First-principles data

crystal; symmetry; functional; formation enthalpy [eV per atom]
ThBi; Pm-3m; r2SCAN+rVV10; -0.68